First-principles data

Calculations on H2O* dissociation to OH* + H* on O/Rh(211) with 7.5 O atoms/nm² (A = 1.07 nm²) with harmonic transition-state theory on RPBE//rev-vdW-DF2 yield a log10(k_f/s⁻¹) at 200 °C of -0.9, a log10(k_f/s⁻¹) at 300 °C of 1.3, a log10(k_f/s⁻¹) at 400 °C of 3.0, a log10(k_rev/s⁻¹) at 300 °C, per site at unit coverages of 4.0 and a log10(s_r) at 300 °C, with s_r the reactive sticking coefficient without blocking by the layer of -13.5.

Calculations on the reaction Ir(MeCp)(cod)* + O* → Ir(cyclo[CH2CH2CHCHCH2CHCHCH])(MeCp)* + OH* on Ir(100) (cod: 1,5-cyclooctadiene) with harmonic transition-state theory on RPBE//rev-vdW-DF2 yield a common logarithm of the rate constant of the forward reaction in s⁻¹ per site, at 200 °C and unit coverages of 1.2, a common logarithm of the rate constant of the forward reaction in s⁻¹ per site, at 300 °C and unit coverages of 3.3 and a common logarithm of the rate constant of the forward reaction in s⁻¹ per site, at 400 °C and unit coverages of 4.7.

With harmonic transition-state theory on RPBE//rev-vdW-DF2, we obtain for the reaction H2* → 2 H* on Ru(10-15) precovered with 3.0 tmm per nm² (1.35 nm² cell, tmm: trimethylenemethane) (remark: the search may have missed a lower arrangement of the layer; no saddle was found on the path) a log10(k_f/s⁻¹) at 200 °C of 12.9, a log10(k_f/s⁻¹) at 300 °C of 13.0, a log10(k_f/s⁻¹) at 400 °C of 13.1, a log10(k_rev/s⁻¹) at 300 °C, per site at unit coverages of 8.2 and a log10(s_r) at 300 °C, with s_r the reactive sticking coefficient without blocking by the layer of -2.0.

With harmonic transition-state theory on r²SCAN+rVV10//rev-vdW-DF2, we obtain for the reaction Mo(N(CH3)2)4* → Mo(CH3NCH2)(N(CH3)2)3* + H* on Mo(321) precovered with 10.8 H per nm² (A = 1.67 nm²) (remark: the same calculation in rev-vdW-DF2 missed its lab check on clean surfaces' barriers; the barrier may be too low, as DFT didn't follow the whole path; may be too fast, as any rise to the separated fragments isn't counted) a log10(k_f/s⁻¹) at 200 °C of 8.7, a log10(k_f/s⁻¹) at 300 °C of 9.3, a log10(k_f/s⁻¹) at 400 °C of 9.8 and a log10(s_r) at 300 °C, with s_r the reactive sticking coefficient without blocking by the layer of 0.0.